Simulation summary

According to HSE06 hybrid DFT, the H$_{\mathrm{i}}$–N$_{\mathrm{O}}$ complex in cubic Sc$_2$O$_3$ (Ia$\bar{3}$) (remark: N_O–H_i(+5) may not be converged; shallow levels aren't counted) has a highest stable charge of 5 e. At the HSE06 hybrid DFT level, In on Zn's site next to a vacancy of O in wurtzite ZnO (P63mc) (remark: shallow levels aren't counted) shows a highest stable charge of 3 e and a lowest stable charge of 1 e. At the HSE06 hybrid DFT level, the B$_{\mathrm{Be}}$ defect in wurtzite BeO (remark: shallow levels aren't counted) shows a highest stable charge of 1 e. According to HSE06 hybrid DFT, the W$_{\mathrm{Zr}}$ defect in m-ZrO$_2$ (remark: shallow levels aren't counted) has a highest stable charge of 2 e and a lowest stable charge of -1 e. At the HSE06 hybrid DFT level, C on Ge's site next to interstitial F in diamond-cubic Ge (Fd-3m) (remark: shallow levels aren't counted) shows a highest stable charge of 1 e and a lowest stable charge of -1 e. According to HSE06 hybrid DFT, the La$_{\mathrm{Al}}$–F$_{\mathrm{O}}$ complex in alpha-Al$_2$O$_3$ (R$\bar{3}$c) (remark: the host may rearrange around F_O–La_Al(+3); shallow levels aren't counted) has a highest stable charge of 3 e. According to HSE06 hybrid DFT, the H$_{\mathrm{i}}$–Te$_{\mathrm{As}}$ complex in AlAs (remark: Te_As–H_i(+2) is lower with its parts further apart; shallow levels aren't counted) has a highest stable charge of 2 e. According to HSE06 hybrid DFT, the Ni$_{\mathrm{i}}$–B$_{\mathrm{Si}}$ complex in Si (remark: shallow levels aren't counted) has a highest stable charge of 0 e and a lowest stable charge of -1 e. At the HSE06 hybrid DFT level, the In$_{\mathrm{Ga}}$–Cd$_{\mathrm{Ga}}$ complex in GaN (remark: shallow levels aren't counted) shows a highest stable charge of 1 e and a lowest stable charge of -1 e. According to HSE06 hybrid DFT, the Vac$_{\mathrm{Zn}}$–Ga$_{\mathrm{Zn}}$ complex in monoclinic InGaZnO$_4$ (P2/m) (ordered mixed crystal) (remark: the host may rearrange around Ga_Zn–v_Zn(+2); a lower state of Ga_Zn–v_Zn(+2) may be missing; shallow levels aren't counted) has a highest stable charge of 2 e. According to HSE06 hybrid DFT, the C$_{\mathrm{i}}$–C$_{\mathrm{i}}$ complex in 4H-SiC (P6$_3$mc) (remark: shallow levels aren't counted) has a highest stable charge of 2 e and a lowest stable charge of 0 e. At the HSE06 hybrid DFT level, the H$_{\mathrm{i}}$–Mg$_{\mathrm{B}}$ complex in h-BN (P6$_3$/mmc) (remark: shallow levels aren't counted) shows a highest stable charge of 1 e and a lowest stable charge of -2 e. At the HSE06 hybrid DFT level, the N$_{\mathrm{O}}$–Ca$_{\mathrm{Ga}}$ complex in beta-Ga$_2$O$_3$ (C2/m) (remark: shallow levels aren't counted) shows a highest stable charge of 3 e and a lowest stable charge of -2 e. At the HSE06 hybrid DFT level, F on O's site next to Hf on Y's site in cubic Y2O3 (Ia-3) (remark: shallow levels aren't counted) shows a highest stable charge of 2 e and a lowest stable charge of -2 e. At the HSE06 hybrid DFT level, a vacancy of O next to a vacancy of O in Cu2O (Pn-3m) (remark: shallow levels aren't counted) shows a highest stable charge of 0 e and a lowest stable charge of -1 e. According to HSE06 hybrid DFT, the N$_{\mathrm{i}}$–F$_{\mathrm{O}}$ complex in baddeleyite-type HfO$_2$ (remark: F_O–N_i can rearrange into a lower defect; shallow levels aren't counted) has a highest stable charge of 4 e.